First-principles data

| Formula | Space group | Case | Functional | Shortest interatomic distance from Se in the bulk crystal (charge state +1) [Å] | Löwdin charge of Se in the bulk, charge state +1 [e] | Hirshfeld magnetic moment of Se in the bulk in charge state +1 [Bohr magnetons] |
|---|---|---|---|---|---|---|
| germanium (Ge) | Fd-3m, #227 | substitutional Se on the Ge site at the 30° Shockley partial dislocation, Burgers vector 1/6⟨112⟩, line along ⟨110⟩, glide plane (111), core structure: glide set, with its core atoms paired along the line, one defect per 16.1 Å of line | r²SCAN | 2.62 | 0.03 | 0.04 |